First-principles data

Compound  Case  Method  Remark  ε(-1/-2) − E_VBM (orthorhombic Hf0.5Zr0.5O2) [eV]  ε(-2/-3) − E_VBM (orthorhombic Hf0.5Zr0.5O2) [eV]
V_O + 2H defect close to the orthorhombic Hf0.5Zr0.5O2(100)/amorphous SiO2 interface  5.9 Å from interface 1, on the orthorhombic Hf0.5Zr0.5O2 side  hybrid DFT (HSE06)  one site in one model; a broken-symmetry spin state; this method missed its lab check  5.32  5.40